First-principles data

According to r2SCAN, SrLa2Pt [R3m] has a mean Bader basin volume (Sr) of 44.7 Å³, a mean Bader basin volume (La) of 37.7 Å³ and a mean Bader basin volume (Pt) of 38.4 Å³.

According to r2SCAN+rVV10, RbGaHfBr6 [P-31c] has a mean Bader basin volume (Rb) of 29.3 Å³, a mean Bader basin volume (Ga) of 23.8 Å³, a mean Bader basin volume (Hf) of 12.6 Å³ and a mean Bader basin volume (Br) of 41.6 Å³.

At the r2SCAN level, Y3Ag3TeS8 [R-3m] shows a mean Bader basin volume (Ag) of 19.1 Å³, a mean Bader basin volume (Y) of 14.5 Å³, a mean Bader basin volume (Te) of 18.9 Å³ and a mean Bader basin volume (S) of 27.6 Å³.

At the r2SCAN level, BaCuMgF7 [P21/c] shows a mean Bader basin volume (Ba) of 23.1 Å³, a mean Bader basin volume (Cu) of 7.0 Å³, a mean Bader basin volume (Mg) of 4.5 Å³ and a mean Bader basin volume (F) of 13.2 Å³.

According to r2SCAN, La2YAg2Al7 [R-3m] has a mean Bader basin volume (La) of 23.1 Å³, a mean Bader basin volume (Y) of 17.8 Å³, a mean Bader basin volume (Ag) of 25.6 Å³ and a mean Bader basin volume (Al) of 18.8 Å³.

According to r2SCAN+rVV10, K3Ac2ScS6 [C2/m] has a mean Bader basin volume (K) of 21.6 Å³, a mean Bader basin volume (Sc) of 10.8 Å³, a mean Bader basin volume (Ac) of 24.8 Å³ and a mean Bader basin volume (S) of 35.3 Å³.

At the r2SCAN level, Pb2CrO5 [C2/m] shows a mean Bader basin volume (Pb) of 22.4 Å³, a mean Bader basin volume (Cr) of 7.2 Å³ and a mean Bader basin volume (O) of 15.6 Å³.

According to r2SCAN, Ba2ZrIrO6 [Fm-3m] has a mean Bader basin volume (Ba) of 21.3 Å³, a mean Bader basin volume (Zr) of 9.9 Å³, a mean Bader basin volume (Ir) of 11.8 Å³ and a mean Bader basin volume (O) of 12.3 Å³.

At the r2SCAN level, Ag2Se [Fm-3m] shows a mean Bader basin volume (Ag) of 20.9 Å³ and a mean Bader basin volume (Se) of 23.5 Å³.

According to r2SCAN, Sm2SCl4 [C2/c] has a mean Bader basin volume (Sm) of 17.1 Å³, a mean Bader basin volume (S) of 26.4 Å³ and a mean Bader basin volume (Cl) of 27.5 Å³.

According to r2SCAN, Zr4Bi3 [I-43d] has a mean Bader basin volume (Zr) of 18.4 Å³ and a mean Bader basin volume (Bi) of 32.8 Å³.

At the r2SCAN level, Y2MgSe3 [I4/mmm] shows a mean Bader basin volume (Y) of 16.2 Å³, a mean Bader basin volume (Mg) of 6.4 Å³ and a mean Bader basin volume (Se) of 33.0 Å³.

According to r2SCAN, RbYb(SO4)2 [P2/c] has a mean Bader basin volume (Rb) of 26.2 Å³, a mean Bader basin volume (Yb) of 11.8 Å³, a mean Bader basin volume (S) of 3.5 Å³ and a mean Bader basin volume (O) of 15.6 Å³.

According to r2SCAN, Y4Pd [I-42d] has a mean Bader basin volume (Y) of 27.7 Å³ and a mean Bader basin volume (Pd) of 40.2 Å³.

At the r2SCAN+U level, Sr2CrO4Cl [Pbcm] shows a mean Bader basin volume (Sr) of 17.2 Å³, a mean Bader basin volume (Cr) of 7.7 Å³, a mean Bader basin volume (Cl) of 32.8 Å³ and a mean Bader basin volume (O) of 16.0 Å³.

At the r2SCAN+rVV10 level, C6H8Ag5N3O11S2 [C2/m] shows a mean Bader basin volume (Ag) of 19.5 Å³, a mean Bader basin volume (C) of 8.1 Å³, a mean Bader basin volume (O) of 14.0 Å³, a mean Bader basin volume (N) of 11.5 Å³, a mean Bader basin volume (H) of 3.9 Å³ and a mean Bader basin volume (S) of 5.1 Å³.

At the r2SCAN+rVV10 level, TlPuS2 [P6_3/mmc] shows a mean Bader basin volume (Tl) of 30.5 Å³, a mean Bader basin volume (Pu) of 20.5 Å³ and a mean Bader basin volume (S) of 28.3 Å³.

At the r2SCAN+rVV10 level, BaAl2Se4 [I4/m] shows a mean Bader basin volume (Ba) of 30.3 Å³, a mean Bader basin volume (Al) of 5.8 Å³ and a mean Bader basin volume (Se) of 38.1 Å³.

At the r2SCAN level, Zr2Ag2Al [Cmmm] shows a mean Bader basin volume (Zr) of 17.1 Å³, a mean Bader basin volume (Ag) of 21.9 Å³ and a mean Bader basin volume (Al) of 19.8 Å³.

At the r2SCAN level, La3Mg7In4 [C2/m] shows a mean Bader basin volume (La) of 27.4 Å³, a mean Bader basin volume (Mg) of 12.6 Å³ and a mean Bader basin volume (In) of 49.8 Å³.

At the r2SCAN level, Cu7Cd4As [Pnnm] shows a mean Bader basin volume (Cu) of 12.9 Å³, a mean Bader basin volume (Cd) of 17.2 Å³ and a mean Bader basin volume (As) of 18.4 Å³.

At the r2SCAN+rVV10 level, Rb2KTlCl6 [P2_1/c] shows a mean Bader basin volume (Rb) of 28.7 Å³, a mean Bader basin volume (K) of 20.3 Å³, a mean Bader basin volume (Tl) of 17.4 Å³ and a mean Bader basin volume (Cl) of 35.3 Å³.

According to r2SCAN, La2FeZnN [P4/mmm] has a mean Bader basin volume (La) of 23.3 Å³, a mean Bader basin volume (Fe) of 17.8 Å³, a mean Bader basin volume (Zn) of 26.9 Å³ and a mean Bader basin volume (N) of 12.9 Å³.

According to r2SCAN, V11FeB8 [P2/m] has a mean Bader basin volume (V) of 9.3 Å³, a mean Bader basin volume (Fe) of 11.4 Å³ and a mean Bader basin volume (B) of 9.9 Å³.

At the r2SCAN level, AgZn2F6 [C2/m] shows a mean Bader basin volume (Ag) of 15.4 Å³, a mean Bader basin volume (Zn) of 8.5 Å³ and a mean Bader basin volume (F) of 13.5 Å³.

At the r2SCAN level, Hf3CoBi [P2_1/m] shows a mean Bader basin volume (Hf) of 17.6 Å³, a mean Bader basin volume (Co) of 17.7 Å³ and a mean Bader basin volume (Bi) of 33.1 Å³.

At the r2SCAN+rVV10 level, C19H3Cl9N2S2 [P-1] shows a mean Bader basin volume (C) of 9.2 Å³, a mean Bader basin volume (H) of 6.5 Å³, a mean Bader basin volume (N) of 14.3 Å³, a mean Bader basin volume (S) of 25.7 Å³ and a mean Bader basin volume (Cl) of 27.1 Å³.

At the r2SCAN+rVV10 level, BaMn2Bi2 [I4/mmm] shows a mean Bader basin volume (Ba) of 29.8 Å³, a mean Bader basin volume (Mn) of 17.3 Å³ and a mean Bader basin volume (Bi) of 41.1 Å³.

According to r2SCAN+rVV10, C5H10ClN3 [P21/c] has a mean Bader basin volume (C) of 9.0 Å³, a mean Bader basin volume (H) of 4.9 Å³, a mean Bader basin volume (N) of 14.6 Å³ and a mean Bader basin volume (Cl) of 35.1 Å³.

According to r2SCAN+rVV10, TlCuSbTe3 [P2_1/m] has a mean Bader basin volume (Tl) of 30.1 Å³, a mean Bader basin volume (Cu) of 14.5 Å³, a mean Bader basin volume (Sb) of 23.9 Å³ and a mean Bader basin volume (Te) of 37.4 Å³.

At the r2SCAN level, NaRh6Si4 [P-6m2] shows a mean Bader basin volume (Na) of 8.0 Å³, a mean Bader basin volume (Rh) of 17.3 Å³ and a mean Bader basin volume (Si) of 11.1 Å³.

At the r2SCAN level, Zr6AuGa [Pm-3] shows a mean Bader basin volume (Zr) of 18.5 Å³, a mean Bader basin volume (Au) of 29.3 Å³ and a mean Bader basin volume (Ga) of 25.3 Å³.